formula	symmetry	case	theory	remark	result
AlB2-type HfB2	P6/mmm	+1.5% biaxial strain in the (10-10) plane	r2SCAN+D3(BJ)+SOC	-	density of states within about 0.2 eV of the Fermi level 0.092 states/eV per atom; energy relative to the unstrained cell 8.596 meV/atom; mean in-plane stress, positive in tension 9.147 GPa
Mg3ZnSi2O8	P-3m1, No. 164	-	DFT-HSE06	doubtful: it includes the strain energy of another functional's geometry	formation energy -2.7 eV per atom
Al3PAsSb	C222_1, No. 20	-	optB88-vdW	-	volume 25 Å³ per atom
BaPd2Si	R-3m, No. 166	-	DFT-HSE06	-	volume 23 Å³ per atom
MgTl2Se4	R-3m, No. 166	-	r2SCAN+D3(BJ)	without LO-TO splitting	highest zone-center phonon frequency 253 cm⁻¹
LuInB2O6	R-3, No. 148	-	DD-RSH-CAM	-	calculated band gap 7.7 eV
Al2AsSb	I-42d, No. 122	-	DFT (LDA)	-	calculated smallest direct gap 1.201 eV
HfZrRu2Sb2	P-4m2, No. 115	-	MACE-MPA-0 (machine-learned potential)	-	elastic constant C44 4.83 GPa; Poisson's ratio (Hill average) 0.436; longitudinal speed of sound in a polycrystal 4.299 km/s; transverse speed of sound in a polycrystal 1.452 km/s; elastic Debye temperature 178.0 K
GaGe2Sb	I-42d, No. 122	-	DFT-HSE06	-	bulk modulus 58 GPa
CdHgZn2Se4	P3m1	at 2 GPa	DFT-r2SCAN	-	lowest optical phonon at the zone centre (negative if imaginary) 16.53 cm⁻¹
Ag2PbSnCl6	R3, No. 146	-	DFT-PBEsol	doubtful	hole mass (harmonic mean over directions) 1.399 m_e
ReO3-type CaZrF6	-	-	GLLB-SC	-	calculated smallest direct gap 11.83 eV
CoIrSb2Te2	P2_1, No. 4	-	vdW-DF3-opt1	-	mean electron effective mass 0.98 electron masses
MgCuAl	I4mm, No. 107	-	DFT-PBEsol	-	volume 16 Å³ per atom
LuCuO2	P6_3/mmc, No. 194	-	DFT-r2SCAN	-	volume 15 Å³ per atom
NiAuCu2	R3m	-	DFT-PBEsol	without LO-TO splitting	highest zone-center phonon frequency 270 cm⁻¹